A Ti–O defect pair (Ti(Hf)–O(i)) in monoclinic hafnium oxide (space group P21/c, monoclinic) (charge -1, spin 1/2, about C1 symmetry, nucleus: O with 1 O at 2.03 Å and 3 Hf at 2.08 to 2.22 Å, 2.03 Å from the atom with the most spin) was studied in DD-PBE0 on HSE06 geometries (remark: this charge is never the stable one), where its ¹⁷O isotropic hyperfine coupling constant equals -49.6 MHz, its ¹⁷O anisotropic HFCC A_aniso (A∥ = A_iso + 2A_aniso) equals -65.4 MHz, its nuclear quadrupole coupling constant of ¹⁷O equals -4.23 MHz and its spin-up minus spin-down electron count in the atom's Voronoi cell equals 0.387 electrons.